Within r²SCAN with HSE06 band edges, Al on Ti's site in CaTi2O5 [Pbam] (site 4e at 0 0 0.24, in the growth that favours it most) (remark: further charges may be stable) is found to have a formation energy with Fermi level in mid gap of 0.61 eV.
Within r²SCAN, Al$_5$PtPdSr [Imm2, no. 44] is found to have a field gradient Vzz (Pt) of -1.66 ×10²¹ V/m² and a field gradient's asymmetry (Pt) of 0.57.